DFT results

At the HSE level, AgAlTe2 [I-42d] (elements: Ag and Al) shows a ΔE for the lowest-energy Ag↔Al site swap of 1.38 eV.